{"formula": "CaY2O4", "sg": "Fd-3m", "xc": "SevenNet-0 (machine-learned potential)", "G_Hill [GPa]": 42.72, "Young's modulus E in the Hill approximation [GPa]": 113.3, "elastic modulus C11 [GPa]": 150.4, "elastic modulus C12 [GPa]": 87.96, "elastic modulus C44 [GPa]": 52.69, "Poisson's ratio (Hill)": 0.326}
{"formula": "Ge3Si", "sg": "P21/m", "case": "neutral Ge-on-Si antisite, 32-atom cell, Ge-rich", "xc": "PET-OMAD-S (machine-learned potential)", "defect formation energy [eV]": 0.0}
{"formula": "Cs2PdS2(100) surface", "sg": "Cmc2_1", "case": "d_slab = 3.7 Å", "xc": "HSE06", "calculated minimum direct band gap [eV]": 1.692}
{"formula": "ordered TiCoCuGa0.5Al0.5", "sg": "P-4m2", "case": "neutral Ga-on-Cu antisite, 32-atom cell, μ_i = μ_i(pure element)", "xc": "PBEsol", "defect formation energy [eV]": 0.0}
{"formula": "TaNbSi3C5", "sg": "P3m1", "case": "neutral interstitial Li atom, 40-atom cell, μ_i = μ_i(pure element)", "xc": "r2SCAN+rVV10", "defect formation energy [eV]": 0.7}
{"formula": "PtPd3P", "sg": "C2/m", "xc": "HSE06", "remark": "doubtful: it includes the strain energy of another functional's geometry", "formation energy per atom [eV atom⁻¹]": -0.5}
{"formula": "WMoRhCo5", "sg": "Amm2", "xc": "r²SCAN", "magnetization M [μB/atom]": 0.4}
{"formula": "YNi2Zn3", "sg": "P6/mmm", "xc": "r²SCAN", "DOS within ~0.4 eV of E_F [states/eV per atom]": 0.567}